Simulation summary

1. Sn2SeTe (space group Pmn21): r2SCAN meta-GGA (remark: doubtful: it includes the strain energy of another functional's geometry) ΔE_f -0.34 eV/atom